Computed values

At the r²SCAN + SOC level, holes in Cs2NaGaF6 (R-3m) (remark: The holes are so heavy that they may hop rather than move in bands, which the calculation assumes) shows a Seebeck coefficient at 300 K (doping 1e+18 per cm³) of 817 μV/K, a Seebeck coefficient at 300 K (doping 1e+19 per cm³) of 618 μV/K, a Seebeck coefficient at 300 K (doping 1e+20 per cm³) of 420 μV/K and a Seebeck coefficient at 300 K (doping 1e+21 per cm³) of 222 μV/K.

At the r²SCAN level, sulvanite-type Cu₃TaSe₄ (P-43m) shows a strongest Raman line of 248 cm-1, a strongest Raman line percent of area of 54, a strongest Raman line efficiency of 2300 ×10⁻⁹ per cm per sr, a total Raman efficiency of 4200 ×10⁻⁹ per cm per sr and a mean electronic permittivity of 6.56.

At the r²SCAN level, La2OS2 (P21/c) (at 300 K) shows a lattice thermal conductivity of 3.3 W/(m K), an isotopically pure lattice thermal conductivity of 3.3 W/(m K), a lattice thermal conductivity in 100 nm grains of 2.2 W/(m K), a lattice thermal diffusivity of 2.0 mm²/s, an isochoric heat capacity of 1.66 MJ/(m³ K) and a heat capacity weighted anharmonic linewidth percent of frequency of 2.0.

According to HSE06 + SOC, n-type carriers in orthorhombic Ga₅As₃S₃ (Pmm2) has a Seebeck coefficient at 600 K (doping 1e+18 per cm³) of -391 μV/K, a Seebeck coefficient at 600 K (doping 1e+19 per cm³) of -213 μV/K and a Seebeck coefficient at 600 K (doping 1e+20 per cm³) of -99 μV/K.